Computed values

added Fe atom in a-SiCN:H (H content 39 at.%), q = +2, midgap Fermi level, mean over the most stable site in each supercell by r2SCAN meta-GGA (remark: not checked against measurements; the glass is a bond-switching model; the glass settled further in some cells) -> insertion energy relative to bulk Fe 4.04 eV, solution energy referenced to the isolated Fe atom -0.58 eV
ZrN [No. 225], N-site Rh by r2SCAN meta-GGA (remark: not checked against measurements) -> heat of solution of rhodium (references: bulk Rh, N2) 5.80 eV
amorphous GeSe2, one triplet O2 molecule, at one cell's lowest site, centred 3.32 Å from the nearest atom of the undisturbed glass, closest contact O to Se 3.17 Å by r²SCAN+rVV10 (remark: not checked against measurements; a learned potential made the glass; the search can miss sites where the gas takes an electron or reacts) -> E(host + dissolved gas) − E(host) − E(free gas) -0.23 eV, ΔZPE of dissolution 0.02 eV
NbSi2 [No. 180], Mg interstitial by PBEsol on r²SCAN geometries (remark: not checked against measurements; it pushes an atom of Si off its site) -> heat of solution of Mg from bulk magnesium 4.64 eV